Calculated properties

## SiC in P6_3mc, Mg substituting for Si at the C-core basal-plane 90° Shockley partial, 4H polytype, Burgers vector 1/3⟨1-100⟩, line along ⟨11-20⟩, glide plane (0001), core structure: glide set, with the double-period reconstruction, one defect per 12.3 Å of line
r²SCAN results
remark: this method missed its lab check in Si
segregation energy to the dislocation with E_F at VBM + 0.48 eV, sign chosen so that positive means attraction: 1.76 eV
segregation energy to the dislocation with E_F at VBM + 2.4 eV, sign chosen so that positive means attraction: 0.99 eV